We ran RPBE//rev-vdW-DF2 on Mo(CO)6 adsorbed on Mo(321) precovered with 10.8 NH per nm² (1.67 nm² cell) (remark: the same calculation in rev-vdW-DF2 missed its lab check on clean surfaces) and found that its adsorption energy (negative if bound) is 0.14 eV.
When HI adsorbed on Ru(0001) precovered with 1.3 PhEt per nm² (1.59 nm² cell, PhEt: ethylbenzene) is calculated with RPBE//rev-vdW-DF2 (remark: the same calculation in rev-vdW-DF2 missed its lab check on clean surfaces), the adsorption energy (negative if bound) is -0.01 eV.
When CH3OH on Ir(100) is calculated with r2SCAN+rVV10//rev-vdW-DF2 (remark: the same calculation in rev-vdW-DF2 missed its lab check), the adsorption energy (negative if bound) is -0.93 eV and the formation energy (against CH4(g), H2O(g) and H2(g)) is 0.35 eV.
When the CH3 adsorbate on a tetragonal MoSi2(112) slab with Si termination and a pre-existing Mo adlayer of 19.4 atoms nm⁻² (1.24 nm² cell) is calculated with r2SCAN+rVV10//rev-vdW-DF2 (remark: the same calculation in rev-vdW-DF2 missed its lab check on clean surfaces; the surface itself rearranges; the layer rearranges into a lower form than its reference), the adsorption energy (negative if bound) is -2.99 eV and the change in adsorption energy from the clean surface (positive if weaker) is -0.19 eV.
We ran rev-vdW-DF2 on O3 adsorbed on the (111) face of rhodium already covered with 1.9 cyclopentadienyl ligands per square nanometer (1.57 nm² cell) (remark: this method missed its lab check on clean surfaces; includes a transfer of charge that depends on the cell, and is probably overstated; an adsorbed state may be short-lived; only a state on top of the layer, and a chemisorbed one may have been missed; it may split as it lands) and found that its adsorption energy (negative if bound) is -0.91 eV.
We ran rev-vdW-DF2 on AlH(CH3)Cl adspecies on the Al termination of NiAl(100) (remark: this method missed its lab check) and found that its adsorption energy (negative if bound) is -2.53 eV and its formation energy (against Al(s), CH4(g), HCl(g) and H2(g)) is -2.56 eV.
When SF6 adsorbed on Si(111), with one Cl on each top Si atom (coverage 0.87 per nm², intact) is calculated with ωB97M-V//r2SCAN+rVV10 (remark: not checked against measurements), the adsorption energy (negative if bound) is -0.18 eV.
When HBr adsorbed on fluorinated monoclinic ZrO2(001), with 7.5 bridging F per nm² (coverage 0.93 per nm², intact) is calculated with r2SCAN+rVV10 (remark: not checked against measurements; at best metastable, as a reacted form is lower in r2SCAN+rVV10), the adsorption energy (negative if bound) is -0.58 eV.
When EtSH adsorbed on GaN(10-10), with one OH on each top Ga and one H on each top N (coverage 1.01 per nm², intact) is calculated with r2SCAN+rVV10 (remark: not checked against measurements), the adsorption energy (negative if bound) is -0.54 eV.
We ran optB88-vdW//rev-vdW-DF2 on SiH4 adsorbed on Si-terminated CoSi2(111) precovered with 2.7 Me-amd per nm² (1.49 nm² cell, Me-amd: N,N'-dimethylacetamidinate) (remark: the same calculation in rev-vdW-DF2 missed its lab check on clean surfaces; the layer rearranges into a lower form than its reference; the layer has a lower arrangement that the search missed) and found that its adsorption energy (negative if bound) is -0.52 eV.
When Ni(iPr-dad)2 adsorbed on Ni/Si-terminated NiSi(010) (axes b < a < c) (iPr-dad: 1,4-diisopropyl-1,4-diazabutadiene) is calculated with rev-vdW-DF2 (remark: this method missed its lab check), the adsorption energy (negative if bound) is -3.34 eV and the formation energy (against Ni(s), CH4(g), NH3(g) and H2(g)) is 12.41 eV.
When Si2Cl6 on the Ni-terminated (100) surface of δ-Ni2Si (axes b < a < c) bearing 3.8 CO species per nm² (1.05 nm² cell) is calculated with RPBE//rev-vdW-DF2 (remark: the same calculation in rev-vdW-DF2 missed its lab check on clean surfaces), the adsorption energy (negative if bound) is 0.42 eV.
When TiCpCl3 adsorbed on Si-terminated C54-TiSi2(111) precovered with 3.7 N(CH3)2 per nm² (1.36 nm² cell) is calculated with rev-vdW-DF2 (remark: this method missed its lab check on clean surfaces), the adsorption energy (negative if bound) is -0.63 eV and the change in adsorption energy from the clean surface (positive if weaker) is -0.04 eV.